Computed values

transition-state theory on optB88-vdW//r2SCAN+rVV10 predicts that the reaction O-[C4H12NSi]* + Ru(acac)3 → O-Ru(acac)2* + [C4H12NSi]acac (Ru(acac)3 = tris(acetylacetonato)ruthenium) at a full inhibitor layer of bis(dimethylamino)dimethylsilane (bound by SiMe2(NMe2)2 + H* → SiC4H12N* + C2H7N; 2.1 per nm²) on amorphous SiO2 film surface with an areal OH density of 4.1/nm² (supercell area 1.45 nm², p_gas = 10 Pa) (remark: not checked against measurements; a higher saddle may lie on the way; crowded by its periodic images; one patch of a glass that a learned potential made; the slab has a lower form; with estimated vibrations) has a log10 k_fwd (k_fwd in s⁻¹, adsorbed reactant) at 250 °C of -25.5.